Simulation summary

HSE06 gives Pd2InSn (space group No. 123) (remark: without LO-TO splitting) an ω_max(Γ) of 157 cm⁻¹.